First-principles data

[DFT-LDA] SnGe4C (space group Cm): density of states within about 0.2 eV of the Fermi level = 0.099 states/eV per atom
[optB86b-vdW] MnAl2Ge (space group Cmcm), +3% isotropic strain within the (010) plane: density of states within about 0.2 eV of the Fermi level = 0.459 states/eV per atom, largest spin moment on one atom = 0.000 μB
[GGA-PBEsol] Cd4SnSe2Te3 (space group R-3m) (remark: doubtful): density of states within about 0.2 eV of the Fermi level = 0.255 states/eV per atom
[GGA-PBEsol] Ca2Ni4AgSb3 (space group P-4m2): density of states within about 0.2 eV of the Fermi level = 0.522 states/eV per atom